{"compound": "Fe3Co4Ga", "space_group": "P4/mmm", "system": "neutral antisite Ga on the Co sublattice, supercell size: 32 atoms", "method": "r²SCAN", "density of states within about 0.4 eV of the Fermi level [states/eV per atom]": 0.281, "spin polarisation near the Fermi level [%]": 4.71, "net spin moment of the cell [μB]": 59.57, "largest spin moment on one atom [μB]": 3.107}
{"compound": "TiVMo2N4", "space_group": "P3m1", "system": "(11-20) surface plane, film thickness 4.2 Å", "method": "PBEsol+DMFT", "largest lasting moment of a d shell in the paramagnet [μB]": 0.253, "largest instantaneous moment of a d shell [μB]": 1.746, "mass enhancement of the quasiparticles": 1.196}
{"compound": "Ba2PbF6", "space_group": "Immm", "system": "(001) surface, 19.2 Å film", "method": "PBEsol+D3(BJ)", "electron affinity [eV]": 0.68}
{"compound": "Sc5CuSe2S6", "space_group": "R3m", "method": "GGA-PBEsol", "electron effective mass [electron masses]": 0.83}